Calculated properties

1. Ca₈ZnAg₃ (No. 89): PET-OMat-S (machine-learned potential) shear modulus (VRH average) 12.47 GPa, Hill Young's modulus E_H 32.48 GPa, ω_max(Γ) of the simulation cell 167.2 cm^-1, Poisson's ratio (Voigt–Reuss–Hill average) 0.302, longitudinal wave velocity of the polycrystalline aggregate 3.749 km/s, speed of sound (shear waves, polycrystal) 1.996 km/s
2. Al3BN2P2 (P-4m2): DFT (PBEsol) shear modulus (VRH average) 91.21 GPa, Hill Young's modulus E_H 227.8 GPa, elastic constant C11 295.6 GPa, elastic constant C12 47.88 GPa, elastic constant C13 116.2 GPa
3. Sr₄CdCuP₂As₂ (No. 6): SevenNet-l3i5 (machine-learned potential) shear modulus (VRH average) 15.53 GPa, Hill Young's modulus E_H 40.86 GPa, Poisson's ratio (Voigt–Reuss–Hill average) 0.316, longitudinal wave velocity of the polycrystalline aggregate 3.689 km/s, speed of sound (shear waves, polycrystal) 1.915 km/s, θ_D from elastic constants 207.8 K
4. Ta₂VFeCo₂ (No. 12): PET-OMat-S (machine-learned potential) shear modulus (VRH average) 89.32 GPa, Hill Young's modulus E_H 233.6 GPa, ω_max(Γ) of the simulation cell 342.4 cm^-1, energy relative to the composition-weighted average of Ta₂VFe₃ and Ta₂VCo₃ in their R3̄m forms -0.746 meV/atom, Poisson's ratio (Voigt–Reuss–Hill average) 0.308, longitudinal wave velocity of the polycrystalline aggregate 5.122 km/s